Calculated properties

Calculations on B2Al2N3As in Pmm2, No. 25 with optB88-vdW yield a density of electronic states g(E) within roughly 0.2 eV on either side of the Fermi level of 0.168 states/eV per atom. With r²SCAN+SOC, we obtain for Cu2HgGeSe3Te in Cm a density of electronic states g(E) within roughly 0.4 eV on either side of the Fermi level of 0.106 states/eV per atom. Calculations on Pt6CdAg3 in Pm, No. 6 (+2.25% biaxial strain parallel to (010), zero out-of-plane strain) with PET-OMAD-S (machine-learned potential) yield an energy difference ΔE with respect to the unstrained lattice of 19.83 meV atom⁻¹ and an average in-plane normal stress (+ tensile, − compressive) of 8.572 GPa. Calculations on Sn2CN4 in Aea2, No. 41 (+2.4% strain applied along the [001] axis) with GGA-PBEsol yield a static dielectric constant ε0 of 11.9.